Computed values

interstitial N at the coincidence interface of tetragonal MoSi2(110) with O-terminated α-quartz SiO2(0001), most stable interstitial site, one solute atom per 1.59 nm², matched at 9:7 surface cells, rotated by 19°, SiO2 strained by 4.4% and 4% / DFT-r2SCAN (remark: not checked against measurements; an idealized interface, with no sites tried inside the SiO2; the partner has distorted) / segregation energy relative to an interstitial site in bulk MoSi₂ (negative = favourable) -4.24 eV